* lacunar spinel Ti₄GaS₈, (001) face, 9.8 Å thick layer: PBEsol work function Φ 4.9 eV
* BaPd4SnP2 (P4/mmm), neutral Ba vacancy, 32-atom cell: PBEsol average DOS within approximately ±0.4 eV of the Fermi level 0.570 states/eV per atom
* Fe7Co2 (P-3m1), (10-10) surface, 13.7 Å film: optPBE-vdW (remark: doubtful: it includes the strain energy of another functional's geometry) surface energy σ 2.6 J m-2
* trigonal ordered NbTe₀.₂₅S₁.₇₅ (P3m1): vdW-DF3-opt2 (remark: doubtful: it includes the strain energy of another functional's geometry) heat of formation -1.1 eV atom⁻¹